First-principles data

Sc₄Ru₂LiCu (space group P4/mmm), 1 + 1 superlattice | PET-OMat-S (machine-learned potential) | arithmetic mean of the Voigt and Reuss shear moduli 38.93 GPa | VRH Young's modulus 103.2 GPa | Poisson's ratio νH in the Hill approximation 0.325 | longitudinal sound velocity vl (polycrystalline) 5.238 km s⁻¹ | polycrystalline shear wave velocity 2.667 km s⁻¹ | Debye temperature (elastic) 345.0 K
WPt₂Pd₂ (space group C2/m) | EAM (force field) | arithmetic mean of the Voigt and Reuss shear moduli 39.36 GPa | VRH Young's modulus 111.5 GPa | Poisson's ratio νH in the Hill approximation 0.416 | longitudinal sound velocity vl (polycrystalline) 4.036 km s⁻¹ | polycrystalline shear wave velocity 1.530 km s⁻¹ | Debye temperature (elastic) 207.1 K
rock-salt PbSe (space group Fm-3m) | SevenNet-0 (machine-learned potential) | arithmetic mean of the Voigt and Reuss shear moduli 18.63 GPa | VRH Young's modulus 48.59 GPa | elastic tensor component C11 97.02 GPa | elastic tensor component C12 13.48 GPa | elastic tensor component C44 10.10 GPa | Poisson's ratio νH in the Hill approximation 0.304 [expt.: shear modulus 25.9 GPa (clausthalite), Young's modulus 64.3 GPa (polycrystal, resonant ultrasound spectroscopy), C11 123.7 GPa (rock salt, 298 K), C12 19.3 GPa (rock salt, 298 K), C44 16.42 GPa (rock salt, 195.8 K), Poisson's ratio 0.29 (300 K, from measured sound speeds, ultrasonic pulse-echo)]
LiSePS (space group Pm) | PET-MAD-S 1.6 (machine-learned potential) | arithmetic mean of the Voigt and Reuss shear moduli 21.97 GPa | VRH Young's modulus 53.46 GPa | ω_max(Γ) of the simulation cell 522.0 cm⁻¹ | Poisson's ratio νH in the Hill approximation 0.217 | longitudinal sound velocity vl (polycrystalline) 4.391 km s⁻¹ | polycrystalline shear wave velocity 2.641 km s⁻¹
Nb2Co2Ga (space group P4/mbm) | MACE-MPA-0 (machine-learned potential) | arithmetic mean of the Voigt and Reuss shear moduli 59.90 GPa | VRH Young's modulus 163.2 GPa | elastic tensor component C11 263.5 GPa | elastic tensor component C12 153.8 GPa | elastic tensor component C13 178.5 GPa | elastic tensor component C33 234.9 GPa
ordered Cs₀.₅Rb₀.₅BrCl₂ (space group R-3m), 1 + 1 superlattice | SevenNet-l3i5 (machine-learned potential) | arithmetic mean of the Voigt and Reuss shear moduli 2.41 GPa | VRH Young's modulus 6.67 GPa | elastic tensor component C11 10.92 GPa | elastic tensor component C12 8.37 GPa | elastic tensor component C13 4.43 GPa | elastic tensor component C33 32.85 GPa
Sc₃TiNiPt (space group P4/mmm), 1 + 1 superlattice | MACE-MPA-0 (machine-learned potential) | arithmetic mean of the Voigt and Reuss shear moduli 36.06 GPa | VRH Young's modulus 96.34 GPa | elastic tensor component C11 142.3 GPa | elastic tensor component C12 63.55 GPa | elastic tensor component C13 84.75 GPa | elastic tensor component C33 129.9 GPa
LaRh₂Si₂N (space group I4/mmm) | SevenNet-l3i5 (machine-learned potential) | arithmetic mean of the Voigt and Reuss shear moduli 37.35 GPa | VRH Young's modulus 104.4 GPa | elastic tensor component C11 201.6 GPa | elastic tensor component C12 143.4 GPa | elastic tensor component C13 146.9 GPa | elastic tensor component C33 266.7 GPa
Ta2NiIrP2 (space group Pmn21), 2 + 2 superlattice | MACE-MPA-0 (machine-learned potential) | arithmetic mean of the Voigt and Reuss shear moduli 68.77 GPa | VRH Young's modulus 190.0 GPa | ω_max(Γ) of the simulation cell 396.1 cm⁻¹ | Poisson's ratio νH in the Hill approximation 0.381 | longitudinal sound velocity vl (polycrystalline) 5.133 km s⁻¹ | polycrystalline shear wave velocity 2.250 km s⁻¹
TaMoRu2Si2 (space group Pmm2), 1 + 1 superlattice | PET-OMat-S (machine-learned potential) | arithmetic mean of the Voigt and Reuss shear moduli 86.95 GPa | VRH Young's modulus 231.9 GPa | Poisson's ratio νH in the Hill approximation 0.334 | longitudinal sound velocity vl (polycrystalline) 5.840 km s⁻¹ | polycrystalline shear wave velocity 2.919 km s⁻¹ | Debye temperature (elastic) 399.7 K
PdAuIn3 (space group P2/c), 2 + 2 superlattice | PET-OMat-S (machine-learned potential) | arithmetic mean of the Voigt and Reuss shear moduli 17.27 GPa | VRH Young's modulus 47.68 GPa | Poisson's ratio νH in the Hill approximation 0.380 | longitudinal sound velocity vl (polycrystalline) 3.028 km s⁻¹ | polycrystalline shear wave velocity 1.330 km s⁻¹ | Debye temperature (elastic) 159.5 K
TaNbRu2Co2Pt2 (space group Pmmm), 1 + 1 superlattice | MACE-MPA-0 (machine-learned potential) | arithmetic mean of the Voigt and Reuss shear moduli 134.7 GPa | VRH Young's modulus 346.9 GPa | Poisson's ratio νH in the Hill approximation 0.288 | longitudinal sound velocity vl (polycrystalline) 5.645 km s⁻¹ | polycrystalline shear wave velocity 3.079 km s⁻¹ | Debye temperature (elastic) 420.4 K